ordered Ba0.5Ca0.5IrN (P-4m2, No. 115), neutral missing barium atom, 24-atom simulation cell, with respect to the elemental phases by PET-OMat-S (machine-learned potential) → formation energy 3.63 eV